DFT results

Compound	Symmetry	Functional	DOS within ~0.4 eV of E_F [states/eV per atom]
W5TiN6	P3m1	PBEsol	0.581